Simulation summary

## TaW2Mo3N6 in P3m1, -0.75% biaxial strain in the (11-20) plane
GGA-PBEsol results
perpendicular strain ε⊥ along the (11-20) normal: 1.092 %

## WMo2N3 in P-6m2, -2% biaxial strain in the (11-20) plane
r²SCAN results
perpendicular strain ε⊥ along the (11-20) normal: 1.573 %

## Al2PAs in R3m, +1.5% (11-20) biaxial strain
GGA-PBEsol results
perpendicular strain ε⊥ along the (11-20) normal: -0.906 %

## NbTaK2O6 in R3m, -4.5% (11-20) biaxial strain
r²SCAN results
perpendicular strain ε⊥ along the (11-20) normal: 3.362 %

## Pb4SnS4Se in R3m, -0.8% biaxial strain in the (11-20) plane
GGA-PBE results
perpendicular strain ε⊥ along the (11-20) normal: 0.601 %

## paraelectric NbLiO3, -2% (11-20) biaxial strain
GGA-PBE results
perpendicular strain ε⊥ along the (11-20) normal: 1.203 %

## GaB5N6 in P-62m, -0.8% (11-20) biaxial strain
r2SCAN+D3(BJ) results
perpendicular strain ε⊥ along the (11-20) normal: 0.249 %

## Zr3HfC3N in R3m, -0.8% (11-20) biaxial strain
GGA-PBEsol results
perpendicular strain ε⊥ along the (11-20) normal: 0.417 %

## 2H-SiC in P63mc, -2% (11-20) biaxial strain
GGA-PBEsol results
perpendicular strain ε⊥ along the (11-20) normal: 0.790 %

## Sn2CuCo in P-3m1, -1.5% (11-20) biaxial strain
r²SCAN results
perpendicular strain ε⊥ along the (11-20) normal: 1.633 %

## NbNaS2 in P63/mmc, +3% (11-20) biaxial strain
GGA-PBEsol results
perpendicular strain ε⊥ along the (11-20) normal: -1.328 %

## B2NP in R3m, +0.8% (11-20) biaxial strain
GGA-PBEsol results
perpendicular strain ε⊥ along the (11-20) normal: -0.324 %

## gray selenium (Se), -1% (11-20) biaxial strain
PBE+D3(BJ) results
perpendicular strain ε⊥ along the (11-20) normal: 1.073 %

## SnSi6C7 in R3m, -2% (11-20) biaxial strain
GGA-PBE results
perpendicular strain ε⊥ along the (11-20) normal: 0.820 %

## Pt3TiSSe7 in P3m1, -2.4% (11-20) biaxial strain
PBE+D3(BJ) results
perpendicular strain ε⊥ along the (11-20) normal: 1.331 %

## Tl8C4Te2SeS in R3m, -2% (11-20) biaxial strain
GGA-PBEsol results
perpendicular strain ε⊥ along the (11-20) normal: 1.673 %